monoclinic FeYBa2O5 (P2_1/c) by r2SCAN+U → hole effective mass along b 13 m₀, hole eff. mass (3° from c) 20 m₀, m_h at 3° to the (100) plane normal 31 m₀
rhombohedral RbBS2 (R-3c) by r2SCAN+rVV10 → hole eff. mass (ab plane) 1.2 m₀, hole effective mass along [001] 6.8 m₀
triclinic C18H12ClN5 (P-1) by r2SCAN+rVV10 → m_h* at 14° from [111] 7.8 m₀, m_h* at 20° from [01−1] 14 m₀, hole band mass in a direction inclined at 14° to [100] 19 m₀
BaTm2ZnO5 (Pnma) by r²SCAN → hole effective mass along b 0.58 m₀, hole effective mass along the a axis 1.0 m₀, hole effective mass along [001] 12 m₀
monoclinic K2CeP2O8 (P2_1/c) by r²SCAN → hole effective mass along b 12 m₀, hole eff. mass (2° from c) 15 m₀, m_h at 2° to the (100) plane normal 34 m₀
Be2GeO4 (R-3) by r²SCAN → hole eff. mass (ab plane) 18 m₀, hole effective mass along [001] 1.8 m₀
Ba5P3H (P63/mcm) by r2SCAN+rVV10 → hole eff. mass (ab plane) 0.51 m₀, hole effective mass along [001] 0.23 m₀
AgReO4 (I41/a) by r²SCAN → hole eff. mass (ab plane) 2.5 m₀, hole effective mass along [001] 49 m₀
tetragonal K2SeCl4 (I4/mmm) by r2SCAN+rVV10 → hole eff. mass (ab plane) 6.9 m₀, hole effective mass along [001] 17 m₀
Tb2ErN3 (P-3m1) by r²SCAN → hole eff. mass (ab plane) 0.46 m₀, hole effective mass along [001] 0.48 m₀
NiBr2 (R-3m) by r2SCAN+U+rVV10 → hole eff. mass (ab plane) 1.5 m₀
monoclinic Cr2Y2O7 (C2/m) by r2SCAN+U → m_h at 10° to the (100) plane normal 10 m₀, hole effective mass along b 12 m₀, hole eff. mass (10° from c) 29 m₀
orthorhombic ZrCu2Cs2Te4 (C222) by r2SCAN+rVV10 → hole effective mass along b 0.60 m₀, hole effective mass along [001] 1.7 m₀, hole effective mass along the a axis 1.8 m₀
monoclinic Ce3Sb2N2 (C2/m) by r²SCAN → hole eff. mass (19° from c) 0.55 m₀, m_h at 19° to the (100) plane normal 1.7 m₀, hole effective mass along b 2.2 m₀
triclinic MoNdO4Br (P-1) by r²SCAN → hole effective mass along the a axis 0.57 m₀
CuSeO3 (P-1) by r²SCAN → hole band mass in a direction inclined at 5° to [100] 8.8 m₀
orthorhombic HfSc2S5 (Cmcm) by r²SCAN → hole effective mass along [001] 0.23 m₀, hole effective mass along b 1.2 m₀, hole effective mass along the a axis 2.5 m₀
triclinic CsAs2S4 (P-1) by r2SCAN+rVV10 → m_h* at 5° from [10−1] 1.3 m₀, hole effective mass at 10° from the normal to the ac plane 1.6 m₀, m_h* at 22° from [101] 5.0 m₀
triclinic In2MnSeS3 (P1) by r2SCAN+rVV10 → hole eff. mass (5° from c) 0.75 m₀, m_h at 13° to the (100) plane normal 1.8 m₀, m_h* (⊥ ac plane) 44 m₀
monoclinic MnNi2Na2O6 (C2/m) by r2SCAN+U → hole effective mass along the a axis 1.6 m₀, hole effective mass along b 2.4 m₀, out-of-plane hole effective mass (⊥ ab) 39 m₀
rhombohedral Rb2RhI6O18 (R-3) by r²SCAN → hole eff. mass (ab plane) 34 m₀, hole effective mass along [001] 37 m₀
monoclinic NpLaO5 (C2/c) by r²SCAN → hole effective mass along [001] 0.98 m₀, hole effective mass along b 1.2 m₀, m_h* normal to the bc plane 9.4 m₀
Ag2RuO4 (Pnma) by r²SCAN → hole effective mass along the a axis 2.1 m₀, hole effective mass along [001] 9.1 m₀, hole effective mass along b 34 m₀
NbHPo2 (R3m) by r2SCAN+rVV10 → hole eff. mass (ab plane) 0.32 m₀, hole effective mass along [001] 0.88 m₀